Simulation summary

Formula  Symmetry  System  Theory  Average lattice thermal conductivity at room temperature (BTE, r2SCAN) with the atomic mass of one element changed [W m⁻¹ K⁻¹]  Phonon thermal conductivity κ_ph in the highest-κ direction at room temperature, from the Boltzmann equation with r2SCAN and a modified mass for one element [W m⁻¹ K⁻¹]  Minimum over directions of the lattice thermal conductivity κ_l at room temperature from r2SCAN Boltzmann transport with mass substitution on one element [W m⁻¹ K⁻¹]  κ_L,max/κ_L,min at room temperature (r²SCAN, BTE, mass of one element modified)  Isotopically pure average lattice thermal conductivity at room temperature (r2SCAN, BTE, one element's mass changed) [W m⁻¹ K⁻¹]  Mean fractional linewidth ⟨Γ/ω⟩ at room temperature from the phonon BTE (r2SCAN, one element assigned a different mass) [%]
Hg2MgTe3  Cc, monoclinic  temperature: 300, mass of: Mg, mass: 200.6  Boltzmann equation in r2SCAN, with Mg's mass set to 200.6  0.74  0.79  0.71  1.11  0.74  5.30